According to the study of a defect (r2SCAN, against HSE06's band edges, with one trapped carrier's self-interaction removed), a scandium-on-titanium substitution (Sc_Ti) in TiV2O7 (Pa-3, no. 205) has a defect's formation energy in mid-gap, under the growth that favours it of 0.95 eV.